Simulation summary

With DFT-r2SCAN, we obtain for B20 PdGa a Pd root mean square displacement (1D RMSD) at 0 K of 0.037 Å and a Ga root mean square displacement (1D RMSD) at 0 K of 0.043 Å.

Calculations on RePCl9 (P-1) with r²SCAN+rVV10 yield a Re root mean square displacement (1D RMSD) at 0 K of 0.037 Å, a P root mean square displacement (1D RMSD) at 0 K of 0.053 Å and a Cl root mean square displacement (1D RMSD) at 0 K of 0.064 Å.

With r²SCAN+rVV10, we obtain for tetragonal AuAlSe2 (P42/m) an Au root mean square displacement (1D RMSD) at 0 K of 0.044 Å, an Al root mean square displacement (1D RMSD) at 0 K of 0.058 Å and a Se root mean square displacement (1D RMSD) at 0 K of 0.048 Å.

With DFT-r2SCAN, we obtain for wurtzite BeS (P63mc) a Be root mean square displacement (1D RMSD) at 0 K of 0.065 Å and a S root mean square displacement (1D RMSD) at 0 K of 0.046 Å.

With r²SCAN+rVV10, we obtain for SrCaS2 (P4/nmm) a Sr root mean square displacement (1D RMSD) at 0 K of 0.041 Å, a Ca root mean square displacement (1D RMSD) at 0 K of 0.052 Å and a S root mean square displacement (1D RMSD) at 0 K of 0.053 Å.

With r²SCAN+rVV10, we obtain for trigonal Mg2In2Te5 (P-3m1) a Mg root mean square displacement (1D RMSD) at 0 K of 0.069 Å, an In root mean square displacement (1D RMSD) at 0 K of 0.045 Å and a Te root mean square displacement (1D RMSD) at 0 K of 0.044 Å.

With DFT-r2SCAN, we obtain for tetragonal BaAuSn3 (I4mm) a Ba root mean square displacement (1D RMSD) at 0 K of 0.045 Å, an Au root mean square displacement (1D RMSD) at 0 K of 0.039 Å and a Sn root mean square displacement (1D RMSD) at 0 K of 0.041 Å.

With DFT-r2SCAN, we obtain for rhombohedral Ca3SeO6 (R-3) a Ca root mean square displacement (1D RMSD) at 0 K of 0.045 Å, a Se root mean square displacement (1D RMSD) at 0 K of 0.032 Å and an O root mean square displacement (1D RMSD) at 0 K of 0.055 Å.

With r²SCAN+U, we obtain for monoclinic Ca2NbWO6 (P21/c) a Ca root mean square displacement (1D RMSD) at 0 K of 0.049 Å, a Nb root mean square displacement (1D RMSD) at 0 K of 0.031 Å, a W root mean square displacement (1D RMSD) at 0 K of 0.026 Å and an O root mean square displacement (1D RMSD) at 0 K of 0.057 Å.

With r²SCAN+U, we obtain for MgFe2O5 (Cmcm) a Mg root mean square displacement (1D RMSD) at 0 K of 0.050 Å, a Fe root mean square displacement (1D RMSD) at 0 K of 0.037 Å and an O root mean square displacement (1D RMSD) at 0 K of 0.057 Å.

With r²SCAN+U, we obtain for inverse spinel NiFe2O4 (Imma) a Ni root mean square displacement (1D RMSD) at 0 K of 0.038 Å, a Fe root mean square displacement (1D RMSD) at 0 K of 0.038 Å and an O root mean square displacement (1D RMSD) at 0 K of 0.052 Å.

With DFT-r2SCAN, we obtain for SrCaO2 (R-3m) a Sr root mean square displacement (1D RMSD) at 0 K of 0.038 Å, a Ca root mean square displacement (1D RMSD) at 0 K of 0.046 Å and an O root mean square displacement (1D RMSD) at 0 K of 0.059 Å.

Calculations on orthorhombic MnFe2Sn3 (Cmmm) with DFT-r2SCAN yield a Mn root mean square displacement (1D RMSD) at 0 K of 0.041 Å, a Fe root mean square displacement (1D RMSD) at 0 K of 0.042 Å and a Sn root mean square displacement (1D RMSD) at 0 K of 0.038 Å.

With r²SCAN+rVV10, we obtain for CsGdZnTe3 (Cmcm) a Cs root mean square displacement (1D RMSD) at 0 K of 0.051 Å, a Gd root mean square displacement (1D RMSD) at 0 K of 0.039 Å, a Zn root mean square displacement (1D RMSD) at 0 K of 0.052 Å and a Te root mean square displacement (1D RMSD) at 0 K of 0.041 Å.

Calculations on triclinic NaI·2H2O (P-1) with r²SCAN+rVV10 yield a Na root mean square displacement (1D RMSD) at 0 K of 0.077 Å, an O root mean square displacement (1D RMSD) at 0 K of 0.084 Å, a H root mean square displacement (1D RMSD) at 0 K of 0.163 Å and an I root mean square displacement (1D RMSD) at 0 K of 0.053 Å.

Calculations on cubic TaIrSi (F-43m) with DFT-r2SCAN yield a Ta root mean square displacement (1D RMSD) at 0 K of 0.026 Å, an Ir root mean square displacement (1D RMSD) at 0 K of 0.026 Å and a Si root mean square displacement (1D RMSD) at 0 K of 0.045 Å.

Calculations on MnRhAs (P-62m) with DFT-r2SCAN yield a Mn root mean square displacement (1D RMSD) at 0 K of 0.049 Å, a Rh root mean square displacement (1D RMSD) at 0 K of 0.038 Å and an As root mean square displacement (1D RMSD) at 0 K of 0.039 Å.

With DFT-r2SCAN, we obtain for monoclinic MgZn2TeO6 (C2/c) a Mg root mean square displacement (1D RMSD) at 0 K of 0.050 Å, a Zn root mean square displacement (1D RMSD) at 0 K of 0.041 Å, a Te root mean square displacement (1D RMSD) at 0 K of 0.028 Å and an O root mean square displacement (1D RMSD) at 0 K of 0.054 Å.

With DFT-r2SCAN, we obtain for orthorhombic ordered Mg0.5Cd0.5S (Pna21) a Mg root mean square displacement (1D RMSD) at 0 K of 0.060 Å, a Cd root mean square displacement (1D RMSD) at 0 K of 0.046 Å and a S root mean square displacement (1D RMSD) at 0 K of 0.054 Å.

Calculations on orthorhombic Cu3VSe2S2 (Cmm2) with DFT-r2SCAN yield a Cu root mean square displacement (1D RMSD) at 0 K of 0.049 Å, a V root mean square displacement (1D RMSD) at 0 K of 0.039 Å, a Se root mean square displacement (1D RMSD) at 0 K of 0.042 Å and a S root mean square displacement (1D RMSD) at 0 K of 0.049 Å.

With DFT-r2SCAN, we obtain for Dy3NiAlS7 (P63) a Dy root mean square displacement (1D RMSD) at 0 K of 0.036 Å, a Ni root mean square displacement (1D RMSD) at 0 K of 0.046 Å, an Al root mean square displacement (1D RMSD) at 0 K of 0.050 Å and a S root mean square displacement (1D RMSD) at 0 K of 0.050 Å.

Calculations on cubic SmAg2In (Fm-3m) with DFT-r2SCAN yield a Sm root mean square displacement (1D RMSD) at 0 K of 0.038 Å, an Ag root mean square displacement (1D RMSD) at 0 K of 0.048 Å and an In root mean square displacement (1D RMSD) at 0 K of 0.041 Å.

With DFT-r2SCAN, we obtain for tetragonal Pd5TlAs (P4/mmm) a Pd root mean square displacement (1D RMSD) at 0 K of 0.038 Å, a Tl root mean square displacement (1D RMSD) at 0 K of 0.032 Å and an As root mean square displacement (1D RMSD) at 0 K of 0.038 Å.

Calculations on Pt2Al3 (P-3m1) with DFT-r2SCAN yield a Pt root mean square displacement (1D RMSD) at 0 K of 0.029 Å and an Al root mean square displacement (1D RMSD) at 0 K of 0.050 Å.